## NiPO4 (Cmcm)
HSE results
calculated band gap: 0.0 eV